Simulation summary

| Compound | Symmetry | System | Method | Calculated E_g [eV] |
|---|---|---|---|---|
| InGaAlAs3 | P3m1 | on the lattice of InGaAlP3 | HSE06 | 1.41 |